First-principles data

According to r2SCAN+U+rVV10 shifted to the HSE06 gap, triclinic C6H18Mn2O16 [P-1, No. 2] has a direct optical absorption onset E_onset at 1 μm⁻¹ of 5.08 eV, a computed onset–gap separation (E_onset − E_gap) of 0.15 eV, a direct optical absorption onset E_onset at 10 μm⁻¹ of 6.42 eV, a direct optical absorption coefficient α at λ = 589 nm of 0.00 per μm and an ideal solar cell efficiency for a 0.5 μm thick absorber with direct absorption only of 0.0 %.

At the r2SCAN+U shifted to the HSE06 gap level, monoclinic Cs1 Fe1 O6 Ti2 [C2/c, No. 15] shows a direct optical absorption onset E_onset at 1 μm⁻¹ of 4.09 eV, a computed onset–gap separation (E_onset − E_gap) of 0.12 eV, a direct optical absorption onset E_onset at 10 μm⁻¹ of 4.36 eV, a direct optical absorption coefficient α at λ = 589 nm of 0.00 per μm and an ideal solar cell efficiency for a 0.5 μm thick absorber with direct absorption only of 0.0 %.

According to r2SCAN shifted to the HSE06 gap, orthorhombic In1 S5 Sr2 Y1 [Cmc21, No. 36] has a direct optical absorption onset E_onset at 1 μm⁻¹ of 2.98 eV, a computed onset–gap separation (E_onset − E_gap) of 0.14 eV, a direct optical absorption onset E_onset at 10 μm⁻¹ of 3.87 eV, a direct optical absorption coefficient α at λ = 589 nm of 0.00 per μm and an ideal solar cell efficiency for a 0.5 μm thick absorber with direct absorption only of 4.8 %.

At the r2SCAN+rVV10 shifted to the HSE06 gap level, triclinic C9H8ClNO3 [P-1, No. 2] shows a direct optical absorption onset E_onset at 1 μm⁻¹ of 4.25 eV, a computed onset–gap separation (E_onset − E_gap) of 0.14 eV, a direct optical absorption onset E_onset at 10 μm⁻¹ of 4.25 eV, a direct optical absorption coefficient α at λ = 589 nm of 0.00 per μm and an ideal solar cell efficiency for a 0.5 μm thick absorber with direct absorption only of 0.0 %.

According to r2SCAN+rVV10 shifted to the HSE06 gap, orthorhombic Lu1 Rb1 S3 Zn1 [Cmcm, No. 63] has a direct optical absorption onset E_onset at 1 μm⁻¹ of 3.83 eV, a computed onset–gap separation (E_onset − E_gap) of 0.14 eV, a direct optical absorption onset E_onset at 10 μm⁻¹ of 4.49 eV, a direct optical absorption coefficient α at λ = 589 nm of 0.00 per μm and an ideal solar cell efficiency for a 0.5 μm thick absorber with direct absorption only of 0.2 %.

According to r2SCAN shifted to the HSE06 gap, Cs2RbPu3F12 [R-3m] has a direct optical absorption onset E_onset at 1 μm⁻¹ of 3.12 eV, a computed onset–gap separation (E_onset − E_gap) of 0.00 eV, a direct optical absorption onset E_onset at 10 μm⁻¹ of 4.30 eV, a direct optical absorption coefficient α at λ = 589 nm of 0.00 per μm and an ideal solar cell efficiency for a 0.5 μm thick absorber with direct absorption only of 1.9 %.

According to r2SCAN+rVV10 shifted to the HSE06 gap, rhombohedral magnesium bromide [R-3m, No. 166] has a direct optical absorption onset E_onset at 1 μm⁻¹ of 5.71 eV, a computed onset–gap separation (E_onset − E_gap) of 0.11 eV, a direct optical absorption onset E_onset at 10 μm⁻¹ of 6.51 eV, a direct optical absorption coefficient α at λ = 589 nm of 0.00 per μm and an ideal solar cell efficiency for a 0.5 μm thick absorber with direct absorption only of 0.0 %.

At the r2SCAN+rVV10 shifted to the HSE06 gap level, monoclinic As2 F18 Pb1 Xe3 [C2/m, No. 12] shows a direct optical absorption onset E_onset at 1 μm⁻¹ of 4.41 eV, a computed onset–gap separation (E_onset − E_gap) of 0.01 eV, a direct optical absorption onset E_onset at 10 μm⁻¹ of 4.66 eV, a direct optical absorption coefficient α at λ = 589 nm of 0.00 per μm and an ideal solar cell efficiency for a 0.5 μm thick absorber with direct absorption only of 0.0 %.